First-principles data

Q: What does PBEsol on r2SCAN geometries give for Be on Mo's site in amorphous Mo2C (mean over sites) (remark: not checked against measurements; a learned potential made the glass; sites were chosen for an easy hop of the host's atom)?
A: The binding energy with an adjacent molybdenum vacancy, positive when binding is favorable is 0.01 eV, the migration barrier into a neighboring Mo vacancy is 0.67 eV and the Q − Q_self for the vacancy hop, with Mo as the self-diffusing atom (barrier difference less binding) is -0.12 eV.

Task: estimate the PBEsol on r2SCAN geometries result for Nb on Mo's site in amorphous MoN (mean over sites) (remark: not checked against measurements; a learned potential made the glass; only 2 sites gave a value; sites were chosen for an easy hop of the host's atom).
Answer: binding energy with an adjacent molybdenum vacancy, positive when binding is favorable 0.17 eV and Q − Q_self for the vacancy hop, with Mo as the self-diffusing atom (barrier difference less binding) -0.49 eV